DFT results

An O atom (bonded to 2 Ga and 2 Zn; 3.32 Å from the defect) at interstitial H (charge -1; as a hydroxyl; nearest metals Ga at 2.3 Å, Zn at 2.4 Å, Ga at 2.6 Å, Ga at 2.7 Å and Zn at 2.8 Å) in a-GaZnO (Ga:Zn = 1:2) was studied in HSE06 on r²SCAN geometries (remark: such values missed their lab check; a learned potential made the glass; it may ionize in a larger cell; metals trap two of the electrons, and in HSE06 such forms are almost never as stable as charge +1), where its ¹⁷O quadrupole coupling constant (C_Q) equals -2.39 MHz.

Within r²SCAN+rVV10, the reaction In-O + CH3OH → In-OCH3 + H-O of one molecule with one In-O bond in a-In2O3 (at one 2.24 Å bond picked for a low transition state, with the attacked In bonded to 5 O, and the leaving O to 4 In at angles of 97°, 101° and 135° to the bond, in the product) (remark: a learned potential made the glass; other bonds change too; the molecule falls apart with no barrier) is found to have an attacked-In Bader charge of 1.93 e, a Bader effective charge of the departing O atom of -1.29 e, a partial charge (Bader) on the molecule's O of -1.25 e and a QTAIM charge of the transferred H atom of 0.63 e.

Vanadium (V, which isn't a vacancy) on Si's site in HfSiO4 (space group I41/amd) was studied in DD-RSH-CAM (remark: this method missed its lab check on levels), where its zero-phonon line (ZPL) for hole capture at q = -1 equals 4.71 eV, its relaxation energy for hole capture in charge state -1 equals 1.25 eV, its avg. phonon energy (h⁺ capture at q = -1) equals 98 meV, its HR factor S, lower limit (h⁺ capture, charge state -1) equals 12.7, its classical barrier ΔEb for non-radiative hole capture in the -1 charge state equals 2.39 eV and its peak photon energy emitted if hole capture by the -1 charge state is radiative equals 3.46 eV.

Within DD-r²SCAN, substitutional Pd (Pd_{C}) in cubic diamond (C) (total spin moment of 2 μB in the 0 charge state and 3 μB in the -1 charge state) (remark: the spin is unsure; such values missed their lab check) is found to have a relaxation energy in charge state 0, from the equilibrium geometry of charge state -1 of 0.22 eV, a Huang–Rhys factor for lattice relaxation after the charge-state change -1 → 0, evaluated in charge state 0 of 5.3, a 1D effective phonon energy ħΩ, charge 0, 0/-1 CCD of 41 meV, a relaxation energy in charge state -1, from the equilibrium geometry of charge state 0 of 0.20 eV, a Huang–Rhys factor for lattice relaxation after the charge-state change 0 → -1, evaluated in charge state -1 of 5.2 and a 1D effective phonon energy ħΩ, charge -1, 0/-1 CCD of 39 meV.

Within PBEsol on rescaled r²SCAN geometries, a freestanding (111) thin film (t = 3.08 nm) of Rh (space group Fm-3m, #225) (14 atomic layers thick, top surface covered by an ordered hydrogen overlayer at 8 atoms nm⁻², T = 300 K, current ∥ [10-1]) (remark: not checked against measurements; functionals differ widely on its moments) is found to have a ballistic conductance normalised to width of 67.1 G₀/nm, a specific ballistic conductance Gb/A of 1.70 ×10¹⁵ S/m², a (G_bal/A)/(G_bal/A)_bulk of 0.731, a fraction of bulk conductivity at the same constant scattering time of 0.537 and a fraction of the adsorbate-free film's ballistic conductance along the same lattice direction of 0.913.

Substitutional Pb on the Si site (Pb_{Si}) in beta-Si3N4 (space group P6_3/m, #176) (charge -1, spin 1/2, about Cs symmetry, nucleus: N with 2 Si at 1.66 Å and 1 Pb at 2.12 Å, 2.12 Å from the atom with the most spin) was studied in HSE06 (remark: this charge is never the stable one), where its ¹⁴N HFC principal value Aii (lowest in magnitude) equals 48.5 MHz, its intermediate-magnitude principal value of the ¹⁴N hyperfine tensor equals 48.5 MHz, its ¹⁴N HFC tensor principal value of greatest magnitude equals 65.3 MHz and its core-polarization contribution to the ¹⁴N isotropic hyperfine coupling constant equals -4.67 MHz.

Interstitial O next to substitutional Hf on the Ga site (O_{i}–Hf_{Ga}) in monoclinic Ga2O3 (charge +1, at a 6-fold site of Ga and a 3-fold site of O, C1 symmetry, atom: the defect's O, with 1 O, 1 Ga and 1 Hf as neighbours) was studied in PBEsol at r²SCAN's lattice, where its largest wavenumber from the one-atom partial Hessian (rest of the lattice frozen) equals 522 cm-1.

Within transition-state theory on HSE06//r²SCAN+rVV10 with r²SCAN+rVV10's prefactor, the Rh adatom on single-layer 1T-SnS2 (remark: the same calculation in r2SCAN+rVV10 missed its lab check on barriers) is found to have a single-path hopping rate in the most favourable direction at 25 °C of 1e-15 s⁻¹, a single-path hopping rate in the most favourable direction at 100 °C of 4.1e-10 s⁻¹, a single-path hopping rate in the most favourable direction at 250 °C of 0.0010 s⁻¹ and a single-path hopping rate in the most favourable direction at 400 °C of 3.5 s⁻¹.